First-principles data

1. TlMnH2Cl8 [C2/m]: HSE06 hybrid DFT computed energy band gap 2.2 eV
2. ScRb3As2 [Ibam]: r²SCAN+rVV10 elastic modulus c11 27.2 GPa, elastic modulus c12 12.5 GPa, elastic modulus c13 7.0 GPa, elastic modulus c22 31.3 GPa, elastic modulus c23 14.2 GPa, elastic modulus c33 48.0 GPa
3. NiGd [Cmcm]: r2SCAN meta-GGA σ_abs/V for a small spherical nanoparticle in water at λ = 400–700 nm 17 μm²/μm³, σ_abs/V for a small spherical nanoparticle in water at λ = 700–1350 nm 5.2 μm²/μm³
4. Ni2TaTeSe2 [P2_1/m]: HSE06 hybrid DFT computed energy band gap 0.0 eV
5. WBa2O3F4 [Cc]: r2SCAN meta-GGA m_e* along c 0.72 m0, electron effective mass m_e* along the b direction 38 m0, effective mass of electrons normal to the (100) plane 40 m0
6. Sn4ZrHf [Amm2], 119Sn nuclear gamma resonance (NGR) spectrum: r2SCAN meta-GGA ⟨δ⟩ relative to CaSnO3 or SnO2 1.97 mm/s
7. AuNi2FeN [P4/mmm]: r2SCAN meta-GGA logarithmic volume derivative of the magnetic moment 0.53, inverse volume compressibility 208 GPa
8. SnCo5Sc2Si2 [P4/mbm]: r2SCAN meta-GGA magnitude of m_s(Sc) with SOC 0.18 Bohr magnetons, total spin magnetization with SOC 2.23 μB per formula unit
9. TlAgHg2F8 [Pmmm]: r2SCAN meta-GGA DOS at E_F with SOC 0.19 per eV per atom
10. RbTiI3 [C2/m]: HSE06 hybrid DFT highest Ti on-site moment magnitude within atom-centered spheres 1.71 Bohr magnetons
11. Ga3Pd4Ca2Ge [P-4m2]: r2SCAN meta-GGA heat of formation -0.7 eV per atom
12. AlAu4Sc2La [R-3m]: r2SCAN meta-GGA electronic DOS at the Fermi energy 0.49 per eV per atom
13. TaNb2Te4Se2 [P3m1]: r²SCAN+rVV10 electronic DOS at the Fermi energy 0.36 per eV per atom
14. ZrCrF6 [I4/mmm]: r²SCAN+U average Bader volume of Cr 10.5 Å3, average Bader volume of Zr 9.9 Å3, average Bader volume of F 16.8 Å3
15. potassium europium double molybdate [P-1]: r2SCAN meta-GGA heat of formation -2.5 eV per atom
16. MnPd6Sn [P4/mmm]: r2SCAN meta-GGA electronic DOS at the Fermi energy 0.63 per eV per atom